Computed values

When tetragonal Ni$_2$Sb$_2$ScY [No. 115] is calculated with r²SCAN, the formation enthalpy is -0.97 eV per atom.
We ran optB86b-vdW on hexagonal ORb$_3$ [No. 193] and found that its formation enthalpy is -0.82 eV per atom.
When orthorhombic AuCs$_6$ORb$_3$ [No. 63] (ISPIN = 1) is calculated with r²SCAN, the formation enthalpy is -0.34 eV per atom.
We ran r²SCAN on NdHfSi4C2N5 [Cc] and found that its formation enthalpy is -1.18 eV per atom.